FeSi2W [Amm2] by PBEsol → volume 13 Å³ per atom
LiGaSeS [P2/m], 1 + 1 superlattice by PBE+D3 → volume 18 Å³ per atom
CoNiPd [P3m1] by EAM (force field) → volume 13 Å³ per atom
BaSrZr2O6 [P4/mmm], 1 + 1 superlattice by MACE-MPA-0 (machine-learned potential) → energy of formation -3.4 eV per atom
AlGaSb2 [P3m1], superlattice with 3/3 periodicity by PBEsol → volume 29 Å³ per atom
PtS2, two-dimensional crystal, bilayer, 180° twist, S above subsurface S by PBE (remark: doubtful) → ionization potential 5.7 eV
Na2Mg2SbAs [Pccm], 2 + 2 superlattice by PET-MAD-S 1.6 (machine-learned potential) → volume 25 Å³ per atom
Co2Pt3PdNi2 [Pmm2] by PBE → density of states within about 0.4 eV of the Fermi level 1.382 states/eV per atom, spin polarisation near the Fermi level -58.80 %, largest spin moment on one atom 1.946 μB
HfGeSi4C6 [P3m1], 1 + 1 superlattice by GFN1-xTB (tight binding) → mean electron mass 3.85 electron masses
PSTh [P4/nmm] by vdW-DF-cx (remark: doubtful: the cells may differ in a second way, such as a distortion that only some of them made, so their differences needn't come from the stated change) → density of states within about 0.4 eV of the Fermi level 0.332 states/eV per atom
Fe2SbSe [P-6m2] by r²SCAN → net moment 1.1 μB per atom
Br3Cl3Cs2Sn [R-3m], superlattice with 2/2 periodicity by PBEsol (remark: doubtful) → hole mass (harmonic mean over directions) 1.365 m_e
HfSe2, two-dimensional crystal, bilayer, 0° twist, Se atop Se by r²SCAN → electron affinity 5.0 eV
HfO4V [Cmmm], superlattice with 1/1 periodicity by PBEsol → density 7.256 g/cm³, mean distance to the nearest neighbour 1.958 Å, lattice constant a 6.560 Å, lattice constant b 6.617 Å, lattice constant c 3.094 Å, mean distance from V to its 6 nearest neighbours 1.951 Å
C2GaInMn6 [Fm-3m], superlattice with 1/1 periodicity by PET-OMat-S (machine-learned potential) → bulk modulus 129 GPa
CGaNb2 MAX phase by PBE → volume 15 Å³ per atom
S2Ta, two-dimensional crystal, untwisted bilayer, S over a subsurface S site of the other layer by r2SCAN+rVV10 → density of states within about 0.2 eV of the Fermi level 0.508 states/eV per atom
Al2SSe3Tl2 [P3m1] by PBE+D3(BJ) → hole mass (harmonic mean over directions) 0.280 m_e
ThCr2Si2-type SrCo2P2 [I4/mmm] by MACE-MPA-0 (machine-learned potential) → energy of formation -0.9 eV per atom
AgAuCuIn [P4/mmm], superlattice with 2/2 periodicity by WC → energy of formation 0.0 eV per atom
BiSbSeTe2, sheet, two layers, parallel, Te over Se by PBE+D3(BJ) → binding energy of the two layers 0.437 J/m²
GeC, sheet by LDA → computed smallest direct gap 2.091 eV
AsCoNiP [P-3m1], superlattice with 2/2 periodicity by r²SCAN → volume 13 Å³ per atom
LiLaCdSbAs [Pmmm], 2 + 2 superlattice by PET-OMAD-S (machine-learned potential) → energy of formation -0.6 eV per atom
SiGe [Pmma], 4 + 4 superlattice by Tersoff (force field) → volume 21 Å³ per atom
O6ReScSr2 [Fm-3m] by AM05 (remark: doubtful) → largest spin moment on one atom 0.001 μB
GePt2Si [Pmc21] by vdW-DF-cx → density of states within about 0.4 eV of the Fermi level 0.259 states/eV per atom
Br2Cd, two-dimensional crystal, bilayer, 0° twist, Br atop Br by HSE06 → computed band gap 4.3 eV
CoMnY [Imma] by MACE-MPA-0 (machine-learned potential) → energy of formation -0.1 eV per atom
As2Ga3InP2 [Pm] by HSE06 → computed band gap 1.4 eV
chalcopyrite AgInSe2 [I-42d] by PBE0 → computed band gap 1.6 eV [experiment: band gap 1.18 eV]
MoSe2, two-dimensional crystal, parallel bilayer, Se-on-Mo stacking by PET-OMAD-S+D3(BJ) (machine-learned potential) → binding energy of the two layers 0.837 J/m²